Within HSE12, AuPSeS (space group P1) is found to have an orientationally averaged effective hole mass (harmonic average) of 0.634 m_0.
Within optPBE-vdW, ordered CdS₀.₂₅Te₀.₇₅ (space group Pmn2₁, no. 31) is found to have an orientationally averaged effective hole mass (harmonic average) of 0.181 m_0.